DFT results

Task: estimate the LDA result for ordered Hf₀.₅Zr₁.₅CrMn₃ (space group R3m) (remark: doubtful: it includes the strain energy of another functional's geometry).
Answer: ΔH_mix relative to Zr₂CrMn₃ (R3̄m) and Hf₂CrMn₃ (R3̄m) 0.475 meV/atom